DFT results

Compound	Space group	Case	Method	Remark	Surface energy [J/m²]
BaMgBiH	P3m1	(11-20) face, 7.2 Å thick film	HISS	doubtful: it includes the strain energy of another functional's geometry	0.59